According to HSE, interstitial H near the interface of amorphous Y2O3 on amorphous SiO2 (3.7 Å into the amorphous Y2O3 from interface 1, bonded to 1 O at charge +1, bonded to 3 Y at charge -1) (remark: one site in one model; a metastable level; includes a wider rearrangement of the stack; the H stays a proton, with its electrons on the stack's own atoms; its depth differs with its charge; this method missed its lab check) has a transition level above valence band of amorphous SiO2 (0/-1) of 3.12 eV and a transition level below conduction band of amorphous SiO2 (0/-1) of 4.35 eV. According to HSE, a near-interface Si_C defect in SiO2/4H-SiC(11-20) (interface 1, 2.0 Å deep in SiC (4H polytype), site with Si coordination number 4) (remark: one site in one model; one charge is only metastable; includes a wider rearrangement of the stack; this method missed its lab check) has a transition level above valence band of amorphous SiO2 (-1/-2) of 5.85 eV and a transition level below conduction band of amorphous SiO2 (-1/-2) of 1.62 eV. At the HSE level, interstitial H near the interface of amorphous HfO2 on amorphous SiO2 (3.4 Å into the amorphous SiO2 from interface 1, bonded to 1 O at charge +1, bonded to 1 Si at charge -1) (remark: one site in one model; a metastable level; this method missed its lab check) shows a transition level above valence band of amorphous SiO2 (0/-1) of 2.85 eV and a transition level below conduction band of amorphous SiO2 (0/-1) of 4.62 eV. According to HSE, a vacant oxygen site near the boundary between amorphous SiO2 and the (-201) face of β-phase Ga2O3 (2.9 Å into β-Ga2O3 from interface 1, site bonded to 4 Ga) (remark: one site in one model; not converged with the cell's size; this method missed its lab check) has a transition level above valence band of amorphous SiO2 (0/-2) of 4.56 eV and a transition level below conduction band of amorphous SiO2 (0/-2) of 2.91 eV.